{"formula": "Mo(CH2CHCH2)4 + SiH3N(CH3)2 → Mo(CH2CHCH2)3(N(CH3)2) + SiH3CH2CHCH2 ligand-transfer reaction in the gas phase", "xc": "transition-state theory with Eckart tunneling on PBE0-D3(BJ)//ωB97X-D3(BJ)", "remark": "not checked against measurements; part of the path wasn't followed, so the barrier may be higher", "log10 k_HPL at 100 °C (k in cm³/molecule/s)": -45.0, "log10 k_HPL at 200 °C (k in cm³/molecule/s)": -38.8, "log10 k_HPL at 300 °C (k in cm³/molecule/s)": -34.8, "log10 k_HPL at 400 °C (k in cm³/molecule/s)": -32.0}
{"formula": "protonolysis channel of the gas-phase Ti(CH3)Cl3 + (CH3)2NNH2 reaction leading to Ti(CH3N(CH3)NH)(CH3)Cl2 + HCl", "xc": "transition-state theory with Eckart tunneling on r2SCAN-D4//ωB97X-D3(BJ)", "remark": "the same calculation in ωB97M-V missed its lab check on rates", "log10 k_HPL at 100 °C (k in cm³/molecule/s)": -18.2, "log10 k_HPL at 200 °C (k in cm³/molecule/s)": -17.7, "log10 k_HPL at 300 °C (k in cm³/molecule/s)": -17.3, "log10 k_HPL at 400 °C (k in cm³/molecule/s)": -17.1}